First-principles data

| Compound | Case | Functional | Remark | Mean O-Rh ICOHP (added O bonded to 3 Rh, in an fcc hollow) [eV] | Mean O-Rh bond order ICOBI (added O bonded to 3 Rh, in an fcc hollow) |
|---|---|---|---|---|---|
| initially clean Rh(111) after adsorption of 5.4 O atoms per nm² | 0.75 nm² supercell | r2SCAN+rVV10 | from a provisional projection; r2SCAN+rVV10's magnetism here may be an artefact | -3.33 | 0.47 |